Simulation summary

Calculations on an O atom (bonded to 2 In and 1 Ga at 1.84 to 2.12 Å) in InGaZnO4 in the amorphous phase (undefected host, quenched structure no. 2) with LAK on r2SCAN geometries (remark: such values missed their lab check; a learned potential made the glass) yield a quadrupole coupling C_Q of ¹⁷O of 4.87 MHz. Calculations on an O atom (bonded to 2 In, 1 Ga and 1 Zn; 3.78 Å from the defect) at an O vacancy (charge 0; the missing O was bonded to 3 In and 1 Zn; nearest metals Zn at 1.6 Å, In at 2.0 Å, In at 2.2 Å, In at 2.4 Å and In at 3.6 Å) in amorphous InGaZnO_x (In/Ga/Zn molar ratio 5/1/3) with LAK on r2SCAN geometries (remark: such values missed their lab check; a learned potential made the glass; it may ionize in a larger cell; the sign means little, as η is near 1) yield a quadrupole coupling C_Q of ¹⁷O of -1.42 MHz.